First-principles data

- bare (0001) β-Si3N4, surface Si atom (bonded to 3 N, and to Cl of the adsorbate; 0.2 Å below the adsorbate-free surface's top heavy atom; one of 2 alike) beside reacted Cl2 (split into 2 × Cl (on Si)), adsorbate coverage of 0.67 per nm²: r2SCAN+rVV10 (remark: the surface is metastable, as it has a lower form; other products may be lower) distance from Si to its nearest bonded N neighbour 1.70 angstrom, largest bond length d(Si–N) 1.78 angstrom, r(Si_surf–Cl_ads) 2.01 angstrom